With LDA, we obtain for Ti₂Ag(001) surface (#139) (5.9 Å thick layer) an E_vac − EF of 4.35 eV. With PBEsol, we obtain for the (11-20) surface of Li4Ag2InBi (R3m) (4.6 Å film) an E_vac − EF of 3.52 eV.